a free-standing slab model of the (011) surface of polar orthorhombic Pmn2_1 HfO2 containing 5 cation layers (indexed on a 3.4 × 5.1 × 3.8 Å cell, with 4 H2O taken up on each face per 43 Å² cell, faces named by its polarization as cut) was studied in one-shot HSE06 on r²SCAN+rVV10 orbitals and geometries (remark: not checked against measurements; the film left that phase as it relaxed, and what it became depends on the search; some molecules are loosely bound and turn easily; sensitive to the arrangement of H; the k-mesh can miss a band edge), where its ionisation energy (polarization's positive face) equals 7.03 eV, its ionisation energy (polarization's negative face) equals 6.13 eV, its electron affinity (polarization's positive face) equals 1.54 eV, its electron affinity (polarization's negative face) equals 0.64 eV and its calculated band gap (counting any surface states) equals 5.49 eV.

The etch step HF(g) → F (on 1 Ti) + H (on 1 O) (HF splitting its H-F bond, starting over Ti and O) on tetragonal SrTiO3(001) exposing a bare TiO2 surface plane (1.21 nm² supercell) was studied in r²SCAN+rVV10 (remark: not checked against measurements), where its reaction energy (from the separated reactants to the product) equals -2.02 eV.

Cl-substituted β-Si3N4(10-10) (4.5 N nm⁻² removed from the bare surface, 3 Cl added per N removed) (1.32 nm² supercell) was studied in r²SCAN+rVV10 (remark: a rebuilt layer, which a real surface needn't reach), where its mean Bader charge before the modification (surface Si bonded to 1 Cl of the added atoms) equals 3.12 e, its mean Bader charge after the modification (surface Si bonded to 1 Cl of the added atoms) equals 3.17 e, its mean length of the intact back bonds to N before the modification (surface Si bonded to 1 Cl of the added atoms) equals 1.650 Å and its mean length of the intact back bonds to N after the modification (surface Si bonded to 1 Cl of the added atoms) equals 1.735 Å.

the elementary step OH* → H* + O* on the Si-terminated (111) surface of C54-TiSi2 was studied in harmonic transition-state theory on r²SCAN+rVV10//rev-vdW-DF2 (remark: the same calculation in rev-vdW-DF2 missed its lab check on barriers), where its log10 of the forward rate constant in s⁻¹ (200 °C) equals 6.6, its log10 of the forward rate constant in s⁻¹ (300 °C) equals 7.7, its log10 of the forward rate constant in s⁻¹ (400 °C) equals 8.5 and its log10 of the backward rate constant in s⁻¹ (300 °C, per site at unit coverages) equals 2.6.

The reaction Hthd → thd* + H* (by O-H scission; Hthd = 2,2,6,6-tetramethyl-3,5-heptanedione (enol)) on amorphous Al2O3 with 7.2 OH/nm² (in-plane cell area 2.22 nm², pressure of the gas 10 Pa) was studied in transition-state theory on rev-vdW-DF2//r²SCAN+rVV10 (remark: this method missed its lab check on sticking probabilities; one patch of a glass that a learned potential made; the product can fall back, so it assumes a further step that takes 1 s; the slab has a lower form; with estimated vibrations), where its log10 of the net rate per site in s⁻¹, ignoring competing reactions (150 °C) equals -11.6, its log10 of the net rate per site in s⁻¹, ignoring competing reactions (250 °C) equals -12.4, its log10 of the net rate per site in s⁻¹, ignoring competing reactions (350 °C) equals -12.9 and its log10 of the net rate per site in s⁻¹, ignoring competing reactions (450 °C) equals -13.3.

the reaction CH3NCH2CH2N* → CH2NCH2CH2N* + H* on Al/Ni-terminated NiAl(110) was studied in harmonic transition-state theory on rev-vdW-DF2 (remark: this method missed its lab check on barriers), where its log10 of the forward rate constant in s⁻¹ (200 °C) equals 3.0, its log10 of the forward rate constant in s⁻¹ (300 °C) equals 4.9, its log10 of the forward rate constant in s⁻¹ (400 °C) equals 6.2 and its log10 of the backward rate constant in s⁻¹ (300 °C, per site at unit coverages) equals 6.5.

an O vacancy near the interface of the (001) face of monoclinic HfO2 on amorphous SiO2 (2.5 Å into the monoclinic HfO2 from interface 1, total charge 0, reaction: among the atoms of the O vacancy + H2, a step that breaks Hf-H and forms Hf-H and Hf-H) was studied in HISS (remark: one path at one site in one model; the start was held apart, and is no minimum; the path dips below its end; the products have a lower arrangement; not checked against measurements), where its reaction energy (final less initial state) equals -1.00 eV.

NH3 adsorbed on Si-terminated tetragonal MoSi2(112) was studied in rev-vdW-DF2, where its shortest bond from adsorbate N to surface Si equals 2.02 Å and its N-H bond length within the adsorbate equals 1.03 Å.

Within PBE0-D3(BJ)//ωB97X-D3(BJ), the gas-phase dissociative electron attachment e⁻ + AlH2(NiPr2) → AlH(NiPr2)⁻ + H (remark: not checked against measurements) is found to have a thermochemical threshold energy at 0 K of 2.38 eV.

gaseous BH2(nPr) was studied in PBE0-D3(BJ), where its B-H distance (centre to ligand) equals 1.200 Å, its B-C distance (centre to ligand) equals 1.548 Å, its intrinsic atomic orbital charge on the central B equals 0.06 e and its Bader charge on the central B equals 1.93 e.

Within ωB97M-V/SMD//B3LYP-D4, hydrolytic Si–N scission mediated by aqueous HF in a Si(NH2)2F-NHSiH3 cluster representing silicon nitride (3 additional explicit water molecules, 1 M etchant, associative mechanism) (remark: this method missed its lab check; ωB97M-V's Si-N barriers are far below those from measured etch rates) is found to have a Gibbs energy barrier at 25 °C (largest rise from the reactants or any minimum reached first) of 28.9 kJ/mol, a log10 of the Eyring rate per bond in s⁻¹ (25 °C, 1 mol/L of etchant) of 7.7 and a log10 of the second-order Eyring rate constant per bond in L mol⁻¹ s⁻¹ (25 °C, dilute limit) of 7.7.

The H_i-V_In associate in monoclinic InGaZnO4 (P2/m, No. 10) (Ga and Zn ordered in rows, charge -2, Cs symmetry, atom: the defect's H, with 1 O as neighbours) was studied in r²SCAN, where its single-atom (Einstein) wavenumber (stiffest axis, with all other atoms held) equals 3485 cm-1, its single-atom (Einstein) wavenumber (middle axis, with all other atoms held) equals 805 cm-1 and its single-atom (Einstein) wavenumber (softest axis, with all other atoms held) equals 795 cm-1.

Within RPBE//rev-vdW-DF2, SiH2F2* on Si-terminated t-WSi2(112) (remark: the same calculation in rev-vdW-DF2 missed its lab check) is found to have an adsorption energy (negative if bound) of 0.09 eV and a formation energy (against HF(g), SiH4(g) and H2(g)) of -2.13 eV.

Within LAK on r²SCAN geometries, an O atom (bonded to 2 In and 2 Zn; 2.91 Å from the defect) at an O vacancy holding one H (charge -1; as H on metal; the missing O was bonded to 3 In; nearest metals In at 1.5 Å, In at 2.2 Å, Ga at 2.5 Å, In at 2.7 Å and In at 3.5 Å) in amorphous mixed oxide of indium, gallium and zinc in the atomic proportions 3:1:2 (remark: such values missed their lab check; a learned potential made the glass; it may ionize in a larger cell; metals trap two of the electrons, and in HSE06 such forms are almost never as stable as charge +1; includes a lasting rearrangement of the glass) is found to have a quadrupole coupling C_Q of ¹⁷O of -1.98 MHz.

Within r²SCAN+rVV10, an unsupported AlN(100) film (NaCl structure, Fm-3m, 8 cation layers) (adsorbate-free) (remark: not checked against measurements; the k-mesh can miss a band edge) is found to have an ionisation energy (mean of both faces) of 4.91 eV, an electron affinity (mean of both faces) of 1.12 eV and a calculated band gap (counting any surface states) of 3.79 eV.

CCHCHC* → CHCHC* + C* on Al-terminated γ-TiAl(110) was studied in rev-vdW-DF2 (remark: this method missed its lab check), where its activation barrier from the adsorbed reactant equals 1.51 eV.

Within B2GP-PLYP-D3(BJ)//ωB97X-D3(BJ), gaseous GeHFCl2 (name: dichlorofluorogermane) (remark: not checked against measurements) is found to have an adiabatic ionization energy of 11.41 eV, an adiabatic electron affinity of 1.22 eV and an anion vertical detachment energy of 3.20 eV.

Substitutional Nb on the Al site at the maximum of the generalized stacking fault energy (GSFE) curve for 1/6[11-2] slip on the (111) plane in cubic Al (Fm-3m, No. 225) was studied in PBEsol on r²SCAN geometries (remark: not checked against measurements; the reference site may not be converged), where its segregation energy (on the site nearest the fault plane, negative if bound) equals 0.036 eV.

Within ωB97M-V/SMD//B3LYP-D4, acid hydrolysis of the Si–C bond in the low-k organosilicate cluster model SiF3-CH3 by aqueous H3O⁺ (1 further explicit water, etchant at 1 mol/L, associative path) (remark: this method missed its lab check; no saddle was found, so a constrained structure stands in for it; in ωB97M-V/SMD it lies below a neighboring minimum, so is no barrier from that side; with so few waters the separated reactants lie too high, so the etchant seems too reactive) is found to have a Gibbs energy of the first transition state relative to the separated reactants (Si-O forms, 25 °C) of 74.4 kJ/mol.

the gas-phase ion-pair formation e⁻ + TaF4Cl → TaF3Cl⁺ + F⁻ + e⁻ was studied in B2GP-PLYP-D3(BJ)//ωB97X-D3(BJ) (remark: not checked against measurements), where its thermochemical threshold energy at 0 K equals 10.00 eV.

gaseous BCl2(Me-amd)⁻ (doublet, anion of: dichloro(N,N'-dimethylacetamidinato)borane) was studied in ωB97X-D3(BJ), where its zero-point energy equals 3.723 eV.

Within LAK on r²SCAN geometries, an O atom (bonded to 3 In; to 4 In without the defect; 2.93 Å from the defect) at an O vacancy holding one H (charge +1; as H on metal; the missing O was bonded to 3 In; nearest metals In at 2.0 Å, In at 2.3 Å, In at 2.4 Å, In at 3.1 Å and In at 3.6 Å) in amorphous mixed oxide of indium, gallium and zinc in the atomic proportions 10:1:1 (remark: such values missed their lab check; a learned potential made the glass) is found to have a quadrupole coupling C_Q of ¹⁷O of 2.56 MHz.

Within B2GP-PLYP-D3(BJ)//ωB97X-D3(BJ), gaseous IrS⁻ (triplet, anion of: iridium monosulfide) (remark: the singlet is spin-contaminated, so the true gap is probably about twice this) is found to have an electronic energy of the singlet relative to the triplet of 0.14 eV.

the hcp Ru(0001) / 11 atomic planes of N-terminated rock-salt TiN(111) / hcp Ru(0001) junction (stacking sequence from the bottom, 9:7:9 surface-cell match, coherency strain at most 1.6%, relative azimuthal rotation of close-packed rows between neighbours 19° then 19°) was studied in r²SCAN + Landauer transport (remark: this method missed its lab check on sharp joins of pure metals; an idealized interface), where its specific resistance equals 2.19 fΩ m², its mean electron reflection probability equals 78.9 % and its Landauer conductance per area equals 0.3608 ×10¹⁵ S/m².

the TaSi2(10-12) slab with one Ga atom substituted at the Ta site 3.3 Å below its Si-terminated surface was studied in rev-vdW-DF2 (remark: this method missed its lab check on pure metals), where its substitution energy (Ga taken from gaseous GaH3 minus 3/2 H2, Ta returned to solid Ta) equals 1.90 eV and its segregation energy (from the like site 4.2 Å deep, negative if this site is favored) equals -0.49 eV.

A Ni_i center in cubic BN (F-43m, No. 216) (q = +2, 2 unpaired spins) was studied in r²SCAN + T-matrix (remark: not checked against measurements; the defect's scattering is probably a little low; a weak resonance can come from the cell's size; leaves out scattering by the defect's spin or reorientation; rough, as a distortion around the defect is nearly unstable), where its resonant phonon-scattering frequency equals 4.9 THz.

An ordered monolayer of the thiol C6H5F9S (R-SH → RS* + ½ H2, R = 1H,1H,2H,2H-perfluorohexyl) on bare Cu(111) (3.04 molecules per nm², 1 per cell) was studied in rev-vdW-DF2 (remark: not checked against measurements), where its work function of the uncoated surface equals 5.06 eV.

Within r²SCAN+rVV10, the reaction Mo(PhEt)2 → Mo(PhEt)* + PhEt* (Mo(PhEt)2 = bis(ethylbenzene)molybdenum) at a full inhibitor layer of pyridine (bound by pyridine → C5H4N* + ½ H2; 4.6 per nm²) on clean Mo(110) surface (surface cell area 1.54 nm²) (remark: not checked against measurements; a structure isn't fully relaxed; a surface atom is drawn up, over an unknown barrier; from a constrained structure, not a true saddle) is found to have a transition-state energy (relative to the separated reactants) of 6.41 eV, an activation barrier (from the adsorbed state) of 7.21 eV and a shift of the transition-state energy by the inhibitor (inhibited less uninhibited surface, each at its best site) of 9.67 eV.

HfO2:Ba (3.12 cat%) in the monoclinic P21/c phase with compensating V_O on 1.56% of sites (in-plane lattice fixed to the polar phase's (001) plane at -3% biaxial strain, most stable orientation of this phase, one Hf31BaO63 special quasirandom structure) was studied in HSE06 on r²SCAN+rVV10 geometries (remark: not checked against measurements), where its highest filled level relative to the polar Pca21 film's (aligned at the anions) equals -0.11 eV and its lowest empty level relative to the polar Pca21 film's (aligned at the anions) equals -0.14 eV.

gaseous AuF (name: gold monofluoride) was studied in ωB97X-D3(BJ), where its Au-F distance equals 1.952 Å.

Within TASK on r²SCAN geometries, crystalline InGaZnO4 (R3m) at a substitutional Zr doping level of 3.1×10²¹/cm³ (Ga-site fraction 25%) (layered Ga/Zn ordering, periodically repeated neutral impurities, r2SCAN lattice of the pure host crystal, spin-orbit coupling not included) (remark: not checked against measurements) is found to have a mean energy of the Zr d level in the conduction band (above the valence band edge) of 5.71 eV, a bottom of the Zr d level in the conduction band (above the valence band edge) of 5.32 eV, a top of the Zr d level in the conduction band (above the valence band edge) of 6.29 eV, a filling of the Zr d level in the conduction band of 0.0 % and a share on Zr of the Zr d level in the conduction band of 65 %.

Ni_3 on clean ZrN(100) (lowest-energy structure found, unreacted with the surface) was studied in r²SCAN+rVV10 (remark: this method missed its lab check; the program warned about an electronic state), where its energy to detach one atom as an isolated adatom equals 0.51 eV.